Simulation summary

Crystal & Symmetry & Method & Result \\
\hline
Sc$_3$Mn$_7$B$_2$ & R$\bar{3}$m & DFT-r2SCAN & largest sphere-integrated spin magnetic moment 3.36 μB \\
MgCo6SbAs3 & P-6m2 & DFT-r2SCAN & largest sphere-integrated spin magnetic moment 1.18 μB \\
MnFeRuAs & F$\bar{4}$3m & DFT-r2SCAN & largest sphere-integrated spin magnetic moment 3.33 μB \\
MnIn$_2$GaO$_6$ & P1 & r²SCAN+U & largest sphere-integrated spin magnetic moment 3.35 μB \\
Co$_2$Rh$_3$ & Immm & DFT-r2SCAN & largest sphere-integrated spin magnetic moment 2.15 μB \\
MnNi$_2$Ir & I$\bar{4}$m2 & DFT-r2SCAN & largest sphere-integrated spin magnetic moment 3.39 μB \\
Cs$_2$CuBrCl$_3$ & I4mm & r²SCAN+U+rVV10 & largest sphere-integrated spin magnetic moment 0.56 μB \\
ZnMn$_2$F$_6$ & P4$_2$/mnm & r²SCAN+U & largest sphere-integrated spin magnetic moment 4.26 μB; energy difference E$_{non}$-AM − E$_{AM}$ between the most stable non-altermagnetic and altermagnetic orders 0.0 meV per magnetic atom \\